## Heusler AuAgZn2
DFT (LDA) results
elastic constant C44: 67.37 GPa
Poisson's ratio (Hill average): 0.409